Formula  Symmetry  Case  Theory  Remark  Result
chalcopyrite ZnSnAs2  I-42d  Se substituting for Zn, 1 in 10  MS-PBEl  doubtful: it includes the strain energy of another functional's geometry  energy of substitution 2.11 eV
tetragonal Ca5Pd4Ag  P4/mmm  (101)-oriented surface, 10.3 Å film  r²SCAN+SOC  -  computed electronic band gap 0.00 eV